Formula, System, Theory, Remark, Result
non-crystalline In–Ga–Zn oxide with [In]:[Ga]:[Zn] = 1:4:1, "H atom (neighbours Ga at 1.55 Å (which has 3 O); nearest O at 2.73 and 2.88 Å; H at 2.28 Å) at an O vacancy holding two H (charge 0; as two H on metals; the missing O was bonded to 3 Ga; nearest metals Ga at 2.1 Å, Ga at 2.3 Å, Ga at 2.9 Å, Zn at 3.0 Å and Ga at 3.2 Å)", r²SCAN, "such values missed their lab check, which had only other elements; a learned potential made the glass; includes a lasting rearrangement of the glass", quadrupole coupling C_Q of ²H 0.075 MHz; field-gradient asymmetry η 0.02
m-HfO2, "complex of an O self-interstitial and H in an interstitial position, spin magnetic moments of 1 and 0 μB in charge states 0 and -1, respectively", r²SCAN, one charge is never the lowest (negative U); the host also self-traps holes; such energies were too low in their lab check, vertical photoionization energy (hole release from charge 0) 2.52 eV